Calculated properties

| compound | symmetry | functional | result |
|---|---|---|---|
| As4CdSi2Zn | I-4 | HSE06 with spin-orbit coupling | difference between the direct and fundamental band gaps (HSE06+SOC) 0.00 eV; HSE06 energy gap without minus with spin-orbit interaction 0.07 eV |
| BiCsF6 | R-3 | r2SCAN+rVV10 | calculated smallest direct band-gap energy E_g,dir 4.11 eV |
| LiAuI2 | C2/c | HSE | calculated smallest direct band-gap energy E_g,dir 3.75 eV; calculated band gap with SOC 3.51 eV |
| La2NO | P4/mmm | r2SCAN+rVV10 | mean atomic volume 17.6 Å^3/atom |